r2SCAN+rVV10 predicts that the band of the Ru-C stretch of C bonded to O and Ru (2 modes per cell) at the reacting site after the step W(CO)5* → W(CO)4* + CO* (earlier: W(CO)6 dissociates at its bond to CO) on bare Ru(0001) (1.0 nm² cell) (remark: the product may have lower forms) has a mean length of the stretching bonds of 1.887 Å and a Cartesian force constant between the bond's two atoms (along the bond) of 10.1 eV/Å².
r2SCAN+rVV10 gives the band of the O-H stretch of hydrogen-bonded OH bonded to Si (the higher in wavenumber of 2 such; one mode per cell) at the reacting site before the step O-H* + SiMe3(NEt2) → O-SiMe2(NEt2)* + CH4 on amorphous SiO₂ with 4.1 OH/nm² (in-plane cell area of 1.5 nm²) (remark: one small patch, and a learned potential made the glass) a mean length of the stretching bonds of 0.972 Å, a Cartesian force constant between the bond's two atoms (along the bond) of 44.4 eV/Å² and a hydrogen-bond length from H to O of 1.90 Å.
PBEsol predicts that the band of the symmetric Hf-Cl stretch of Cl bonded to Hf (one mode per cell) at the reacting site after the step HfCl3* → HfCl2* + Cl* (earlier: HfCl4 dissociates at its bond to Cl) on bare Si(100), with buckled dimers (p(2×2)) (1.2 nm² cell) (remark: the product may have lower forms) has a mean length of the stretching bonds of 2.290 Å.
PBEsol predicts that the band of the Hf-Cl stretch of Cl bonded to Hf (one mode per cell) at the reacting site before the step HfCl3* → HfCl2* + Cl* (earlier: HfCl4 dissociates at its bond to Cl) on adsorbate-free monoclinic ZrO₂(1̄11) (in-plane cell area of 1.3 nm²) has a mean length of the stretching bonds of 2.314 Å.
rev-vdW-DF2 gives the band of the O-H stretch of hydrogen-bonded OH bonded to two Al and Ti (the higher in wavenumber of 2 such; one mode per cell) at the reacting site after the step O-SiMe3* + TiCl4 → O-TiCl3* + SiMe3Cl (earlier: SiMe3(NMe2) binds at O-H and loses NMe2 as HNMe2) on hydroxylated α-Al₂O₃(0001) (15.3 bridging OH/nm²) (in-plane cell area of 1.4 nm²) (remark: the product may have lower forms) a mean length of the stretching bonds of 0.989 Å.
r2SCAN+rVV10 gives the band of the antisymmetric Si-N stretch of NH bonded to two Si (one mode per cell) at the reacting site after the step N-H* + MoF6 → N-MoF5* + HF on β-phase Si₃N₄ (0001) surface with areal densities of 6.0 NH₂/nm² and 6.0 NH/nm² (in-plane cell area of 1.5 nm²) (remark: other bonds also changed, which the equation doesn't show; the product may have lower forms) a mean length of the stretching bonds of 1.709 Å and a Cartesian force constant between the bond's two atoms (along the bond) of 20.6 eV/Å².
rev-vdW-DF2 gives the band of the symmetric La-O stretch of OH bonded to Hf and two La (mixed with the skeletal bend at Hf bonded to three Cl and three O; one mode per cell) at the reacting site before the step O-HfCl3* + H2O → O-HfCl2(OH)* + HCl (earlier: HfCl4 binds at O-H and loses Cl as HCl) on hydroxylated hexagonal La2O3(0001), with 10.0 OH per nm² (1.2 nm² cell) (remark: one of several forms of this termination) a mean length of the stretching bonds of 2.525 Å.
PBEsol predicts that the band of the antisymmetric Hf-O stretch of O bonded to three Hf (mixed with the antisymmetric Hf-O stretch of O bonded to two Hf; skeletal bend at Hf bonded to seven O; one mode per cell) at the reacting site after the step HfCl3* → HfCl2* + Cl* (earlier: HfCl4 dissociates at its bond to Cl) on adsorbate-free monoclinic HfO₂(1̄11) (in-plane cell area of 1.3 nm²) (remark: the product may have lower forms) has a mean length of the stretching bonds of 2.048 Å.
rev-vdW-DF2 predicts that the band of the antisymmetric C-H stretch of CH3 bonded to Si (6 modes per cell) at the reacting site after the step O-H* + SiMe3(NMe2) → O-SiMe3* + HNMe2 on GaAs(110) with OH and H coadsorbed one per site on all first-layer Ga and As atoms respectively (in-plane cell area of 1.4 nm²) (remark: the product may have lower forms) has a mean length of the stretching bonds of 1.104 Å.
PBEsol gives the band of the Mo-Cl stretch of Cl bonded to Mo (one mode per cell) at the reacting site after the step MoO2Cl2 → MoOCl2* + O* on clean Al(111) surface (in-plane cell area of 1.1 nm²) (remark: the product may have lower forms) a mean length of the stretching bonds of 2.380 Å.
PBEsol gives the band of the Ge-H stretch of GeH bonded to three Si (one mode per cell) at the reacting site after the step O-H* + MoO2Cl2 → O-MoO2Cl* + HCl on Si₀.₅Ge₀.₅(100) with every dimer's Si capped by OH and its Ge by H, the OH groups on alternate sides of the row (in-plane cell area of 1.2 nm²) (remark: one random arrangement of the alloy; the product may have lower forms) a mean length of the stretching bonds of 1.543 Å.
rev-vdW-DF2 predicts that the band of the Ge-O stretch of OH bonded to Ge (2 modes per cell) at the reacting site after the step O-H* + HfCl4 → O-HfCl3* + HCl on (OH + H)/Ge(100)-(2×1) with one pair on every dimer and all pairs oriented alike along the row (in-plane cell area of 1.3 nm²) (remark: the product may have lower forms) has a mean length of the stretching bonds of 1.840 Å.
PBEsol gives the band of the antisymmetric Mo-O stretch of O bonded to Mo (mixed with the bend of NH bonded to three Al; one mode per cell) at the reacting site after the step O-H* + MoO2Cl2 → O-MoO2Cl* + HCl on AlN(10-10), with one OH on each top Al and one H on each top N (0.9 nm² cell) (remark: the product may have lower forms) a mean length of the stretching bonds of 1.704 Å.
rev-vdW-DF2 predicts that the band of the In-O stretch of OH bonded to Ga and In (mixed with the skeletal bend at OH bonded to Ga and In; skeletal bend at Mo bonded to Cl and four O; one mode per cell) at the reacting site before the step O-MoO2Cl* + H2O → O-MoO2(OH)* + HCl (earlier: MoO2Cl2 binds at O-H and loses Cl as HCl) on amorphous InGaZnO4 with 6.9 OH per nm² (1.2 nm² cell) (remark: one small patch, and a learned potential made the glass) has a mean length of the stretching bonds of 2.193 Å.
rev-vdW-DF2 gives the band of the symmetric Sn-F stretch of F bonded to two Sn (6 modes per cell) on fluorinated rutile SnO2(110), with 4.7 terminal F and 4.7 bridging F per nm² (in-plane cell area of 1.3 nm²) a mean length of the stretching bonds of 2.106 Å.
rev-vdW-DF2 predicts that the band of the O-C stretch of CH3 bonded to O (one mode per cell) at the reacting site before the step OMe* → O* + CH3* (earlier: OMe is adsorbed alone) on bare Mo(110) (1.1 nm² cell) has a mean length of the stretching bonds of 1.446 Å.